Simulation summary

DFT-PBEsol run on LaLuTaAsO8 (Cm) finished: formation energy = -2.76 eV per atom
DFT (r2SCAN) run on Au1 Mg5 (R32), Pt(Au), 1 in 4 (remark: doubtful) finished: density of states within about 0.4 eV of the Fermi level = 0.322 states/eV per atom
SevenNet-l3i5 (machine-learned potential) run on Mg2SnGe5O8 (Pm) finished: volume = 14.0 Å³ per atom
DFT-PBEsol run on ordered Hg0.5Zn0.5Te (P-4m2), neutral Zn(i), 32-atom cell finished: largest shift of a host atom = 0.109 Å
DFT-PBE run on ordered Mg0.2Cd0.8Se (R3m) (remark: doubtful) finished: mean electronic relative permittivity = 7.317, long-wavelength refractive index (mean over directions) = 2.705
DFT (r2SCAN) run on As1 Cl2 K4 Na4 P1 (Pm), Te(Cl) (site 2 of 2), 1 in 4 finished: substitution energy = 0.88 eV
revPBE+D3(BJ) run on Bi1 Sb1 Se2 Te1, free-standing 2D crystal (remark: doubtful) finished: electron affinity = 4.30 eV
r²SCAN+D4 run on Au1 K1 S1(1 0 0) surface (Cmcm), 6.3 Å film finished: calculated smallest direct gap = 2.522 eV
SevenNet-l3i5+D3(BJ) (machine-learned potential) run on ordered SrSe0.75S0.25 (Pm-3m) finished: transverse speed of sound in a polycrystal = 2.339 km/s, elastic Debye temperature = 251.8 K
HSE06@PBE run on Ge1 Hf1 O4(1 0 0) surface (Cmmm), 13.1 Å film finished: ionization potential = 9.15 eV
PBE0@PBE run on WMoO6 (Pm) finished: calculated band gap = 3.64 eV
DFT-PBEsol run on A15 Nb3Pt (Pm-3n), Au(Pt), 1 in 8 finished: substitution energy = 1.18 eV